Crystal  Symmetry  System  Functional  DOS within ~0.2 eV of EF [states/eV per atom]  Average Fermi velocity [10⁵ m/s]  Elastic tensor component C11 [GPa]  Elastic tensor component C12 [GPa]  Elastic tensor component C13 [GPa]  Elastic tensor component C33 [GPa]
VCu  P4/mmm  on the lattice of VRh  r2SCAN meta-GGA  1.316  2.954  118.4  123.8  122.3  188.1